DFT (PBE) run on Ni (110), 9.8 Å thick film (remark: doubtful: it includes the strain energy of another functional's geometry) finished: surface energy = 2.3 J/m² [measured: Ni (Fm-3m): mean surface energy 2.28 J/m² (crystal-vapor)]
DFT (PBE) run on ordered Hf0.5Zr0.5O2 (010) [Pmmn], 3.5 Å thick film (remark: doubtful: it includes the strain energy of another functional's geometry) finished: surface energy = 0.9 J/m²